Pd₅CoSi₂Ge (space group Amm2) by LDA (remark: doubtful: it includes the strain energy of another functional's geometry) -> ΔEf -0.60 eV atom⁻¹
RbAgI₂ (space group P3̄m1) by PBEsol -> ΔEf -0.92 eV atom⁻¹